## alpha-quartz silicon dioxide (P3_221), point defect Tc_Si, charge +2, spin 1/2, about C2 symmetry, nucleus: O with 2 Si at 1.58 to 1.62 Å, 3.91 Å from the atom with the most spin, mean of 2 alike
r2SCAN on HSE06 geometries results
remark: in a test radical the isotropic part was over 25% off the all-electron value
isotropic part of the ¹⁷O hyperfine tensor: -0.56 MHz
b(¹⁷O) in A∥ = a + 2b: -0.54 MHz

## monoclinic hafnium dioxide (P2_1/c), (F_O–F_O) defect complex, charge -1, spin 1/2, on the O site with 3 Hf at a mean 2.08 Å and the O site with 3 Hf at a mean 2.08 Å, about C1 symmetry, nucleus: O with 3 Hf at 2.02 to 2.09 Å, 3.64 Å from the atom with the most spin
r2SCAN on HSE06 geometries results
remark: in a test radical the isotropic part was over 25% off the all-electron value
isotropic part of the ¹⁷O hyperfine tensor: -15.5 MHz
b(¹⁷O) in A∥ = a + 2b: -5.01 MHz